First-principles data

DFT-PBEsol gives Mg3Y3Pd2Au [P-62m] (remark: without LO-TO splitting) a maximum zone-center phonon frequency (no LO-TO splitting) of 276 cm^-1.

MACE-MPA-0 (machine-learned potential) gives Fe₂PtCo₄Ni₂ [C2/m, monoclinic] a transverse sound velocity vt of the polycrystalline aggregate of 2.932 km s⁻¹ and a Debye temperature from elastic constants of 428.2 K.

MACE-MPA-0 (machine-learned potential) predicts that v_Rh⁰ in LaNiRhSn₂ [P4/nmm, tetragonal] (supercell size: 30 atoms, reference: pure elements) has a defect formation enthalpy ΔHf of 1.08 eV.

HISS gives a neutral Ge vacancy in Ti4Co7Ge6 [Im-3m] (34-atom cell) a DOS within ~0.4 eV of EF of 0.245 states/eV per atom.